DFT results

Within SevenNet-l3i5 (machine-learned potential), Ge3Pt2Si [Pn-3m, #224] is found to have a bulk modulus of 116 GPa.

CdMnO3Zn [P-3m1, #164] was studied in DFT (PBEsol) (remark: not the ground state), where its volume per atom equals 11.1 Å3/atom.

SnGe5 [Imm2] was studied in WC, where its volume per atom equals 24.8 Å3/atom.

La2NiZn [Amm2] was studied in HSE06 hybrid DFT, where its volume per atom equals 26.2 Å3/atom.